Computed values

Ru9Pa3B2 in P-3m1, no. 164 by DFT-r2SCAN → total magnetic moment per atom 0.0 μB/atom
Cd5OS4 in I-4, no. 82 by r2SCAN+rVV10 → total magnetic moment per atom 0.0 μB/atom
Ca3ZnAl4O10 in Pca21 by DFT-r2SCAN → total magnetic moment per atom 0.0 μB/atom
In2TeO6 in P321, no. 150 by r2SCAN+rVV10 → total magnetic moment per atom 0.0 μB/atom